According to PBEsol, yttrium(III) selenide (Y₂Se₃) (#11) has a density of 4.863 g/cm³, a mean distance to the nearest neighbour of 2.782 Å, a lattice constant a of 7.059 Å, a lattice constant b of 4.079 Å, a lattice constant c of 9.836 Å and a β of the conventional cell of 90.51 °. When Y2Se3 (Fddd) is measured, the density is 5.13 g/cm³. At the r2SCAN level, MgScSi₂ (#123) shows a volume of 17.0 Å³/atom. At the EAM (force field) level, PtAgCu (#107) (remark: doubtful: it relaxed to a cell whose proportions differ from the given one's by over 8%; without LO-TO splitting) shows a top optical phonon of 206 cm-1. According to r2SCAN+rVV10, ZrNi₄Sn (#216) (in the unit cell of ZrNi₄Zn) has a density of states within about 0.2 eV of the Fermi level of 0.836 states/eV per atom. According to r2SCAN, InAlS2 (C2/c) has a lowest optical phonon at the zone centre (negative if imaginary) of 34.00 cm⁻¹. According to r2SCAN, Li₄CaN₂ (#141) has a hole mass (harmonic mean over directions) of 3.214 m_e. At the GFN1-xTB (tight binding) level, B₂PAs (#115) ((100) in-plane biaxial strain of -0.75%) (remark: without LO-TO splitting) shows a top optical phonon of 755 cm-1. According to r2SCAN, TaNbCo3Cu (R3m) (+3% biaxial strain in the (0001) plane, other dimensions held) has a density of states within about 0.2 eV of the Fermi level of 1.052 states/eV per atom, an energy relative to the unstrained cell of 36.95 meV/atom and a mean in-plane stress, positive in tension of 14.52 GPa. At the r2SCAN level, Ti₂Rh (#139) ([001] axis strained by -3%, remaining dimensions unchanged) (remark: without LO-TO splitting) shows a top optical phonon of 367 cm-1. At the PBEsol level, FeMoAl (#164) (remark: not the ground state) shows an elastic constant C13 of 111.8 GPa, an elastic constant C33 of 338.0 GPa, an elastic constant C44 of 53.62 GPa, a highest zone-centre vibration of the computed cell of 396.1 cm⁻¹, a largest spin moment on one atom of 1.648 μB and an energy of mixing from Fe2Al and Mo2Al in the P-3m1 structure of 101.0 meV/atom. At the HSE06 level, Zr4SnGe (Imma) shows a volume of 21.4 Å³/atom. According to r2SCAN, gallium antimonide (GaSb) (#36) has a highest zone-centre vibration of the computed cell of 223.6 cm⁻¹. According to LDA, Hf₂TaN₂ (#160) has a density of states within about 0.2 eV of the Fermi level of 0.449 states/eV per atom. At the HSE06 level, CeScSi (I4/mmm) shows a net moment of 0.64 μB/atom. At the TM level, ZrV₃CN₃ (#38) shows a volume of 9.7 Å³/atom. At the r2SCAN+SOC level, Y₃PdIn₂ (#164) shows an energy of formation of -0.67 eV/atom.